Calculated properties

Calculations on Y4CuIn intermetallic (space group P21/m) with r²SCAN yield an Y 4d partial density of states at the Fermi level per eV per Y atom of 0.78, a Cu 3d partial density of states at the Fermi level per eV per Cu atom of 0.082, an In 5s partial density of states at the Fermi level per eV per In atom of 0.020 and an In 5p partial density of states at the Fermi level per eV per In atom of 0.32.